Computed values

- Cd4ZnHgTe6 [P1]: N12-SX calculated band gap 1.3 eV
- CrNi6Sb [P4/mmm, No. 123], V_Cr⁰ center, 32-site supercell: r2SCAN+rVV10 average DOS within approximately ±0.4 eV of the Fermi level 0.889 states/eV per atom, spin polarisation near the Fermi level 2.44 %, total spin moment ms of the cell 16.01 μB, largest local magnetic moment (spin contribution) 2.623 μB
- Hf2Ti2SnS10 [C2/m, No. 12]: r2SCAN+D3(BJ) lattice constant a 21.94 Å, b-axis lattice constant 3.551 Å, c-axis lattice parameter 8.485 Å, mass per unit volume 4.632 g cm⁻³, average nearest-neighbor distance 2.463 Å, angle between the a and c axes of the conventional cell 104.6 deg
- Rb2MnCl5Br [I4mm, No. 107]: DD-RSH-CAM calculated HOMO-LUMO gap 2.039 eV, largest local magnetic moment (spin contribution) 3.911 μB
- La2AgGa2 [C2/m], neutral La-on-Ag antisite, 30-atom cell, from the pure elements: HSE (remark: doubtful: it includes the strain energy of another functional's geometry) formation energy E_f 1.0 eV
- Li2RaSiS4 [I-42m]: HSE calculated width of the largest electronic gap close to EF 3.847 eV, calculated HOMO-LUMO gap 3.847 eV
- Al7P4As3 [R3], S substituting for P (site 2 of 2), 1 in 12: PET-OMat-S (machine-learned potential) energy of substitution -0.3 eV
- Mg2Fe3P [R-3m, No. 166], V_Fe⁰ center, 24-site supercell: LDA (remark: not the ground state) average DOS within approximately ±0.4 eV of the Fermi level 0.897 states/eV per atom, spin polarisation near the Fermi level -33.97 %, total spin moment ms of the cell 17.16 μB, largest local magnetic moment (spin contribution) 1.695 μB
- TiCrAs [P-62m, No. 189], As_Ti⁰ center, 27-site supercell: GGA-PBEsol average DOS within approximately ±0.4 eV of the Fermi level 0.750 states/eV per atom, spin polarisation near the Fermi level -5.30 %, total spin moment ms of the cell 1.032 μB, largest local magnetic moment (spin contribution) 0.601 μB
- ordered CoIn0.2Al0.8(110) slab [P4/mmm, No. 123], 8.0 Å thick layer: r²SCAN average DOS within approximately ±0.2 eV of the Fermi level 0.699 states/eV per atom
- SnPt3S8 [P-3m1]: HSE06+D3 cell volume per atom 20 A^3/atom
- TiWN2 [P3m1, No. 156], V_Ti⁰ center (site 2 of 2), vs. pure elements, 32 atoms/cell: GGA-PBEsol formation energy E_f 3.3 eV
- Au4Ag3Al(110) slab [P4/mmm, No. 123], 8.4 Å thick layer: optB88-vdW average DOS within approximately ±0.2 eV of the Fermi level 0.285 states/eV per atom
- B3 ZnO, Ru_Zn center, 1 out of 16: r²SCAN (remark: doubtful: the moment doesn't fit the electron count, so bands are partly filled on this k-mesh) total spin moment ms of the cell 4.406 μB, largest local magnetic moment (spin contribution) 2.866 μB
- ThNAt [P4/nmm, No. 129]: PET-MAD-S 1.6+D3(BJ) (machine-learned potential) B0 35 GPa
- Ge5Si7 [P2], neutral Li interstitial, 48-atom cell: HSE calculated width of the largest electronic gap close to EF 0.959 eV, calculated HOMO-LUMO gap 0.000 eV